* Bi2Ni [Pa-3, cubic], (110) surface, 9.2-Å-thick slab: r²SCAN mean nearest-neighbour distance 2.649 Å, vertical distance between the film's topmost and bottommost nuclei 8.075 Å, minimum distance between any two atoms 2.561 Å
* Ga2In2Se3Te [Pm, monoclinic], two-dimensional crystal, 2L: r2SCAN+D3(BJ) mean nearest-neighbour distance 2.581 Å, vertical distance between the top and bottom atoms 13.68 Å, average interlayer spacing 8.239 Å
* CsAgBr2 [P4/nmm], (001) surface, 10.1 Å film: HSE mean nearest-neighbour distance 2.989 Å, vertical distance between the film's topmost and bottommost nuclei 7.355 Å, minimum distance between any two atoms 2.627 Å
* Ag2SrTe2 [P-3m1, trigonal], (11-20) surface, 11.6-Å-thick slab: HSE mean nearest-neighbour distance 2.902 Å, vertical distance between the film's topmost and bottommost nuclei 9.754 Å, minimum distance between any two atoms 2.757 Å
* Sc2SeTe [P6_3/mmc, hexagonal], (11-20) surface, 5.8-Å-thick slab: r²SCAN mean nearest-neighbour distance 2.646 Å, vertical distance between the film's topmost and bottommost nuclei 4.493 Å, minimum distance between any two atoms 2.547 Å
* N4YZr4 [I4/m, tetragonal], (001) surface, 9.1-Å-thick slab: r²SCAN mean nearest-neighbour distance 2.207 Å, vertical distance between the film's topmost and bottommost nuclei 6.994 Å, minimum distance between any two atoms 2.135 Å
* Hf2N (dihafnium nitride) [P-3m1, trigonal], (10-10) surface, 11.1-Å-thick slab: r²SCAN mean nearest-neighbour distance 2.204 Å, vertical distance between the film's topmost and bottommost nuclei 9.826 Å, minimum distance between any two atoms 2.101 Å
* InPd4Y5 [P4/mmm, tetragonal], (110) surface, 7.4-Å-thick slab: r²SCAN mean nearest-neighbour distance 2.950 Å, vertical distance between the film's topmost and bottommost nuclei 5.190 Å, minimum distance between any two atoms 2.802 Å
* InO4Ru [P2/c, monoclinic], (001) surface, 5.2-Å-thick slab: HSE (remark: not the ground state) mean nearest-neighbour distance 1.867 Å, vertical distance between the film's topmost and bottommost nuclei 4.244 Å, minimum distance between any two atoms 1.766 Å
* CaPt4Sn2Y [P-6m2, hexagonal], (11-20) surface, 6.8-Å-thick slab: r²SCAN mean nearest-neighbour distance 2.740 Å, vertical distance between the film's topmost and bottommost nuclei 4.866 Å, minimum distance between any two atoms 2.647 Å
* CaIrLa2 [R-3m, rhombohedral], (11-20) surface, 6.2-Å-thick slab: GGA-PBEsol mean nearest-neighbour distance 2.982 Å, vertical distance between the film's topmost and bottommost nuclei 4.128 Å, minimum distance between any two atoms 2.682 Å
* orthorhombic nickel germanide, (010) surface, 5.1-Å-thick slab: r²SCAN mean nearest-neighbour distance 2.299 Å, vertical distance between the film's topmost and bottommost nuclei 3.286 Å, minimum distance between any two atoms 2.294 Å
* Zr4HfWPd2Si8 [Cm]: r²SCAN (remark: doubtful: the cells may differ in a second way, such as a distortion that only some of them made, so their differences needn't come from the stated change) mean nearest-neighbour distance 2.518 Å
* Pd5Ag, (010) film, about 12 Å thick, with Au for the outermost Pd: GGA-PBEsol mean nearest-neighbour distance 2.749 Å, vertical distance between the top and bottom atoms 10.05 Å, substituent–host nearest-neighbor distance in the film 2.826 Å
* CuPt2 [Cmcm, orthorhombic], (010) surface, 11.5-Å-thick slab: r²SCAN mean nearest-neighbour distance 2.671 Å, vertical distance between the film's topmost and bottommost nuclei 9.638 Å, minimum distance between any two atoms 2.647 Å
* CN2NbTi2 [I4mm, tetragonal], (100) surface, 7.6-Å-thick slab: r²SCAN mean nearest-neighbour distance 2.056 Å, vertical distance between the film's topmost and bottommost nuclei 6.185 Å, minimum distance between any two atoms 1.990 Å
* AsP [P2/m], sheet, 3 layers: rVV10 mean nearest-neighbour distance 2.345 Å, vertical distance between the top and bottom atoms 9.563 Å, average interlayer spacing 4.067 Å
* wolframite-type indium vanadate, (001) surface, 4.9-Å-thick slab: r²SCAN mean nearest-neighbour distance 1.768 Å, vertical distance between the film's topmost and bottommost nuclei 4.650 Å, minimum distance between any two atoms 1.696 Å
* Sc5Al3 [P4/mmm], (110) surface, 4.4 Å film: r²SCAN mean nearest-neighbour distance 2.855 Å, vertical distance between the film's topmost and bottommost nuclei 2.708 Å, minimum distance between any two atoms 2.827 Å
* InPd2Sb [P2_1/c, monoclinic], (001) surface, 6.1-Å-thick slab: GGA-PBEsol mean nearest-neighbour distance 2.618 Å, vertical distance between the film's topmost and bottommost nuclei 5.384 Å, minimum distance between any two atoms 2.585 Å
* In2La3Zn [P-3m1, trigonal], (10-10) surface, 9.4-Å-thick slab: r²SCAN mean nearest-neighbour distance 3.222 Å, vertical distance between the film's topmost and bottommost nuclei 7.555 Å, minimum distance between any two atoms 3.162 Å
* ScBi2AlO6 [P21/c], (010) surface, 5.6 Å film: GGA-PBEsol mean nearest-neighbour distance 1.962 Å, vertical distance between the film's topmost and bottommost nuclei 4.806 Å, minimum distance between any two atoms 1.826 Å
* Co5Pd [P-3m1, trigonal], (10-10) surface, 6.6-Å-thick slab: r²SCAN mean nearest-neighbour distance 2.411 Å, vertical distance between the film's topmost and bottommost nuclei 5.507 Å, minimum distance between any two atoms 2.365 Å
* Ag2HgI2S [Cmc2_1, orthorhombic], (100) surface, 13.6-Å-thick slab: HSE mean nearest-neighbour distance 2.582 Å, vertical distance between the film's topmost and bottommost nuclei 11.66 Å, minimum distance between any two atoms 2.389 Å